Computed values

HSE06 predicts that triclinic RbMgCo2Br8 (space group P-1) has a calculated band-gap energy of 0.30 eV.
r2SCAN predicts that cubic CsBC3ClF9 (space group P213) has a stiffness coefficient c11 of 18.2 GPa, a stiffness coefficient c12 of 5.0 GPa and a stiffness coefficient c44 of 3.9 GPa.
r2SCAN gives tetragonal HfRh5Al4 (space group P4/mmm) (remark: metallic, and in good metals electrons carry most of the heat) a Pugh's ductility index (B/G) of 1.94, a longitudinal wave velocity of 6.10 km s⁻¹, a transverse sound velocity of 3.37 km s⁻¹, a Debye velocity of 3.76 km s⁻¹, a Debye temperature θ_D of 465 K and a minimum lattice thermal conductivity of 1.2 W/m·K.
r2SCAN gives hexagonal BaIr3Ge2 (space group P6/mmm) an imaginary part of the dielectric constant due to interband transitions at 3 eV of 9.3 and an imaginary part of the dielectric constant due to interband transitions at 5 eV of 6.1.